transition-state theory on rev-vdW-DF2//r2SCAN+rVV10 predicts that bis(ethylbenzene)molybdenum adsorbed on a full inhibitor layer of trimethoxy(propyl)silane (bound by Si(nPr)(OMe)3 → SiC5H13O2* + CH2O* + ½ H2; 2.0 per nm²) on bare W(110) (1.48 nm² cell, gas at 10 Pa) (remark: not checked against measurements; the reference layer relaxed to a lower form; with estimated vibrations) has a log10 of the equilibrium fractional coverage by the intact molecule, ignoring reactions (250 °C) of -8.0. transition-state theory on ωB97M-V//r2SCAN+rVV10 gives Mo(C6H6)2 adsorbed on β-phase Si<sub>3</sub>N<sub>4</sub>(0001) covered by 6.0 OH and 6.0 NH per nm² (supercell area 1.50 nm², p<sub>gas</sub> = 10 Pa) (remark: not checked against measurements; a structure isn't fully relaxed; the slab has a lower form) a log10 of the equilibrium fractional coverage by the intact molecule, ignoring reactions (250 °C) of -6.1.